compound & symmetry & system & observed & theory & remark & WF [eV] \\
\hline
Rh$_2$Ir & I4$_1$/amd, #141 & (0 0 1) surface, d$_{slab}$ = 22.8 Å & - & r2SCAN+SOC & - & 5.35 \\
Al$_2$PtSr & R-3m, #166 & (11-20) surface, d$_{slab}$ = 6.5 Å & - & PBEsol & - & 3.72 \\
OsO2Cl2 & I4/mmm & sheet, 1 layer & - & HISS & doubtful: this k-mesh is coarse for a metal & 7.49 \\
Al$_5$Ni$_2$Rh$_2$Ir & R3m, #160 & (11-20) surface, d$_{slab}$ = 8.3 Å & - & N12 & - & 4.67 \\
tin & - & (110) film, about 8 Å thick, with germanium in place of the outermost tin & - & HSE06 & - & 4.01 \\
SnPd$_8$As$_2$ & P-1, #2 & (1 0 0) surface, d$_{slab}$ = 8.9 Å & - & r2SCAN+D3(BJ)-ATM & - & 4.80 \\
AgPt$_8$ & P-31m, #162 & (0001) surface, d$_{slab}$ = 20.4 Å & - & r2SCAN+SOC & - & 5.66 \\
CuZrHfSi$_4$ & Cmcm, #63 & (0 0 1) surface, d$_{slab}$ = 9.1 Å & - & r2SCAN+SOC & - & 4.42 \\
In$_2$CuPd$_3$ & P4/mmm, #123 & (1 1 0) surface, d$_{slab}$ = 4.6 Å & - & HSE06 & doubtful & 4.45 \\
vanadium dioxide & P-1, #2 & (0 1 0) surface, d$_{slab}$ = 15.0 Å & VO2 (P21/c): work function 4.81 eV & PBEsol & - & 4.77 \\
Cu$_2$Ni & P-3m1, #164 & (0001) surface, d$_{slab}$ = 18.4 Å & - & r2SCAN+rVV10 & - & 5.02 \\
ZnRhZrMg & F-43m, #216 & (1 1 0) surface, d$_{slab}$ = 6.8 Å & - & PBEsol & - & 3.98 \\